With DD-PBE0 on HSE06 geometries, we obtain for O replacing As in gallium monoarsenide (charge 0, spin 1/2, about C3v symmetry, nucleus: As with 4 Ga at 2.45 to 2.46 Å, 10.08 Å from the atom with the most spin, mean of 3 alike) (remark: this charge is never the stable one; the sign means little, as η is near 1) a quadrupole coupling eQVzz/h of ⁷⁵As of -2.32 MHz.